crystal, symmetry, case, method, remark, result
Al4Au3La2Ge, "C222, #21", "point defect Ga_{Al} (site 3 of 3), 1-in-12 replacement", r2SCAN, -, unit cell dimension a 6.288 Å; b-axis lattice constant 6.316 Å; c-axis length 10.42 Å; average bond length at the dopant site (5 nearest neighbors) 2.619 Å; relative change in volume per atom 0.051 %
AgYMg2, "Cmcm, #63", -, r2SCAN, -, unit cell dimension a 4.446 Å; b-axis lattice constant 10.41 Å; c-axis length 8.062 Å
GaNiSc2, "P4/mmm, #123", -, r2SCAN, -, unit cell dimension a 3.235 Å; c-axis length 6.546 Å
NiIr3Si2, "Pmc21, #26", "point defect Ga_{Si} (next to 9 Ir and 1 Ni), 1-in-8 replacement", r2SCAN, -, unit cell dimension a 3.944 Å; b-axis lattice constant 7.486 Å; c-axis length 5.281 Å; average bond length at the dopant site (10 nearest neighbors) 2.624 Å; relative change in volume per atom 0.434 %
BiInRbH, "R3m, #160", "point defect Te_{Bi}, 1-in-8 replacement", r2SCAN, -, unit cell dimension a 4.766 Å; c-axis length 20.05 Å; average bond length at the dopant site (3 nearest neighbors) 2.968 Å; relative change in volume per atom 1.368 %
AlHf4P, "P4/mcc, #124", -, r2SCAN, -, unit cell dimension a 6.543 Å; c-axis length 5.279 Å
Ga3Al5As6Sb2, R3m, "Ge substituting for As (site 4 of 6), 5.56% Ge", r2SCAN, -, unit cell dimension a 4.092 Å; c-axis length 80.86 Å; average bond length at the dopant site (4 nearest neighbors) 2.459 Å; relative change in volume per atom 0.080 %
GaZr3O, "Cmcm, #63", -, r2SCAN, -, unit cell dimension a 3.484 Å; b-axis lattice constant 11.17 Å; c-axis length 8.709 Å
AgNi4La2Ge3, "C222, #21", "point defect As_{Ge} (4-fold site), 1-in-9 replacement", r2SCAN, -, unit cell dimension a 5.986 Å; b-axis lattice constant 6.009 Å; c-axis length 9.695 Å; average bond length at the dopant site (4 nearest neighbors) 2.463 Å; relative change in volume per atom -0.070 %
BiPd5Mn, "P4/mmm, #123", -, PBEsol, -, unit cell dimension a 3.913 Å; c-axis length 7.663 Å
HfTa2MoC3, R3m, -, r2SCAN, -, unit cell dimension a 3.120 Å; c-axis length 30.79 Å; calculated density 12.90 g/cm^3; average nearest-neighbor distance 2.198 Å; shortest interatomic distance d_min 2.164 Å
W2Si, Fddd, "Al substituting for Si, 1 in 12", r2SCAN, -, unit cell dimension a 4.865 Å; b-axis lattice constant 8.467 Å; c-axis length 16.86 Å; average bond length at the dopant site (10 nearest neighbors) 2.546 Å; relative change in volume per atom 0.448 %
chalcopyrite InCuSe2, -, "point defect Cl_{Se}, 1-in-16 replacement", r2SCAN, -, unit cell dimension a 5.831 Å; c-axis length 11.76 Å; average bond length at the dopant site (4 nearest neighbors) 2.822 Å; relative change in volume per atom 1.729 %
BiZrSc, "P4/nmm, #129", -, r2SCAN, -, unit cell dimension a 4.291 Å; c-axis length 7.966 Å; calculated density 7.815 g/cm^3; average nearest-neighbor distance 3.016 Å; shortest interatomic distance d_min 3.007 Å
Mo7TaN8, "Cm, #8", -, PBEsol, -, unit cell dimension a 9.880 Å; b-axis lattice constant 5.693 Å; c-axis length 5.644 Å
AuNi2Zr2, "P4/mbm, #127", "point defect W_{Zr}, 1-in-12 replacement", r2SCAN, -, unit cell dimension a 6.967 Å; c-axis length 3.305 Å; average bond length at the dopant site (6 nearest neighbors) 2.504 Å; relative change in volume per atom -1.244 %
TaInOBr4, "C2, #5", -, rVV10, -, unit cell dimension a 13.14 Å; b-axis lattice constant 3.898 Å; c-axis length 7.801 Å; calculated density 5.514 g/cm^3; average nearest-neighbor distance 2.507 Å; angle between the a and c axes of the conventional cell 107.9 °
rocksaline MoMgN2, -, "point defect Na_{Mg}, 1-in-8 replacement", r2SCAN, -, unit cell dimension a 2.918 Å; c-axis length 10.58 Å; average bond length at the dopant site (6 nearest neighbors) 2.242 Å; relative change in volume per atom 1.104 %
Pd2Te3Se, P21, -, r2SCAN+rVV10, -, unit cell dimension a 6.523 Å; b-axis lattice constant 6.531 Å; c-axis length 6.564 Å
Ga5ScN6, "P3m1, #156", "point defect As_{N} (site 2 of 6), 1-in-18 replacement", HSE06, -, unit cell dimension a 3.266 Å; c-axis length 15.98 Å; average bond length at the dopant site (4 nearest neighbors) 2.421 Å; relative change in volume per atom 3.663 %
SrRhPF, P4/nmm, "Ga substituting for Rh, 1 in 8", r2SCAN, -, unit cell dimension a 4.070 Å; c-axis length 8.533 Å; average bond length at the dopant site (4 nearest neighbors) 2.400 Å; relative change in volume per atom 0.732 %
NiBi2F8, C2/m, -, r2SCAN+rVV10, not the ground state, unit cell dimension a 13.55 Å; b-axis lattice constant 3.586 Å; c-axis length 5.786 Å; calculated density 7.524 g/cm^3; average nearest-neighbor distance 2.158 Å; angle between the a and c axes of the conventional cell 99.37 °
Sr2ZnNBi, "P21/m, #11", -, r2SCAN, -, unit cell dimension a 7.185 Å; b-axis lattice constant 4.248 Å; c-axis length 8.957 Å
Zn8LaMg4, "C2/m, #12", -, r2SCAN, -, unit cell dimension a 10.70 Å; b-axis lattice constant 9.345 Å; c-axis length 5.221 Å